When TiAl3-type Pd$_3$V is calculated with mBEEF, the computed band gap is 0.00 eV. When ZnHfO3 (R-3) is calculated with LDA (remark: doubtful: it includes the strain energy of another functional's geometry), the formation energy is -2.88 eV/atom. When AlGaRe$_2$Si$_2$ (#119) is calculated with PET-OMAD-S (machine-learned potential), the volume is 13.5 A^3/atom. We ran LDA on gamma-titanium monoaluminide (+3% [110]/[001] shear strain) and found that its density of states within about 0.2 eV of the Fermi energy is 0.920 states/eV per atom, its mean Fermi velocity ⟨v$_F$⟩ is 3.647 10⁵ m/s, its E$_{strain}$ is 5.390 meV atom⁻¹ and its shear stress σ$_s$ is 3.747 GPa. We ran HSE06 on MgNi6Ga (P4/mmm) (remark: without LO-TO splitting) and found that its highest optical phonon frequency at Γ is 337 1/cm. We ran r²SCAN on LiNi$_2$ (#74) and found that its formation energy is 0.07 eV/atom. When CoI$_3$ (#12) (-1.6% [010] uniaxial strain) is calculated with LDA, the computed direct band gap is 0.552 eV. When CoCuMgZn (#47) is calculated with SevenNet-l3i5 (machine-learned potential) (remark: without LO-TO splitting), the highest optical phonon frequency at Γ is 316 1/cm. We ran r²SCAN on perovskite potassium trifluoronickelate (remark: doubtful) and found that its hole effective mass m$_h$* harmonically averaged over directions is 8.232 m_0. We ran PBEsol on NiRhTi$_5$V (#25) and found that its formation energy is -0.31 eV/atom. When HgInSbSe (#160) is calculated with PBEsol (remark: doubtful), the c-axis lattice parameter is 21.75 angstrom. We ran r2SCAN+D3(BJ) on CH7N7O4 (Pc) (-3% biaxial strain in the (001) plane, other dimensions held) and found that its computed direct band gap is 2.374 eV. When Ba2In5Al3 (P-4m2) (+1.5% biaxial strain in the (001) plane) is calculated with r²SCAN, the (001) out-of-plane strain is -1.050 %. We ran HSE06 on ZrTeF2 (Pmmn) (on the lattice of ThTeF2) and found that its computed direct band gap is 0.761 eV and its median of the energy distribution of optical transitions is 3.072 eV. We ran PBEsol on Ir8AgAu (P2/m) and found that its lowest zone-center optical phonon frequency (negative if imaginary) is 62.63 1/cm. We ran PBEsol on Fe2NiB (Pnma) and found that its a is 5.279 angstrom, its unit-cell edge length b is 6.506 angstrom, its c-axis lattice parameter is 4.329 angstrom, its mass density is 8.095 g/cm^3, its average distance from each atom to its closest neighbor is 2.037 angstrom and its shortest B nearest-neighbour distance is 2.015 angstrom. When GeIrTa (#111) is calculated with PBEsol, the second-order elastic constant C$_{33}$ is 275.2 GPa, the second-order elastic constant C$_{44}$ is 76.39 GPa, the ν$_{VRH}$ is 0.337, the polycrystalline longitudinal sound velocity is 4.649 km s⁻¹, the polycrystalline shear wave velocity is 2.307 km s⁻¹ and the Θ$_D$ (elastic) is 293.9 K. We ran PET-OMat-S (machine-learned potential) on GaMnRu$_2$ (#166) (under biaxial strain of +1.5% in the (10-10) plane) and found that its volume is 13.7 A^3/atom. We ran r2SCAN+D3(BJ) on BrIN$_2$Zr$_2$ (#25) and found that its formation energy is -1.92 eV/atom. When Al$_2$Ga$_3$P$_4$Sb (#44) is calculated with PBEsol, the electron effective mass is 0.19 m_0. When C$_2$GaInNb$_4$ (#187) is calculated with r²SCAN, the a is 3.159 angstrom, the c-axis lattice parameter is 14.00 angstrom, the mass density is 7.960 g/cm^3 and the average distance from each atom to its closest neighbor is 2.372 angstrom. When CoFe$_3$Ni$_4$ (#123) is calculated with SevenNet-l3i5 (machine-learned potential), the formation energy is -0.06 eV/atom. We ran r²SCAN on Cs2NbBr4I2 (I4/mmm) and found that its mass density is 4.451 g/cm^3, its average distance from each atom to its closest neighbor is 2.934 angstrom, its a is 7.941 angstrom, its c-axis lattice parameter is 11.03 angstrom and its avg. NN distance at the Cs site (12 neighbors) is 3.952 angstrom. When AlCuSSe (#9) (P1 ordered phase, 67% dissimilar pairs) is calculated with r²SCAN, the computed band gap is 1.90 eV. We ran r2SCAN+rVV10 on alpha-MoO3 (Pnma) (+0.8% biaxial strain in the (010) plane) and found that its first-shell O bond distance (max.) is 1.941 angstrom and its (010) out-of-plane strain is -0.263 %. When C$_9$H$_6$FNO$_3$Se (#2) is calculated with HSE12s, the computed band gap is 3.89 eV. When Fe$_3$MnS$_4$ (#111) (fixed MnFe$_3$Se$_4$ cell) is calculated with PBEsol+DMFT, the largest long-lived d-shell local moment in the paramagnetic state is 1.920 μB, the max. d-shell μ$_{inst}$ is 2.472 μB and the effective mass enhancement is 3.243. We ran r²SCAN on monoclinic Ba$_2$BiO$_6$Ta and found that its formation energy is -2.82 eV/atom. When LaNi (#63) is calculated with HISS (remark: doubtful: it relaxed to a cell whose proportions differ from the given one's by over 8%), the density of states within about 0.2 eV of the Fermi energy is 0.584 states/eV per atom and the mean Fermi velocity ⟨v$_F$⟩ is 5.509 10⁵ m/s. We ran PBEsol on MgPb$_3$Se$_4$ (#215) and found that its formation energy is -0.47 eV/atom. When CGe$_3$Si$_2$ (#156) (external pressure of 2 GPa) is calculated with r²SCAN, the volumetric strain is -2.030 %. We ran r²SCAN on AlNi$_5$ (#65) (remark: doubtful) and found that its volume is 10.8 A^3/atom.